BaAg2GaSn (space group P4/nmm) was studied in r²SCAN+SOC (remark: doubtful: it includes the strain energy of another functional's geometry), where its formation energy from the elements equals -0.35 eV per atom.
YScPd2 (space group Fm-3m) was studied in SevenNet-l3i5 (machine-learned potential), where its formation energy from the elements equals -0.87 eV per atom.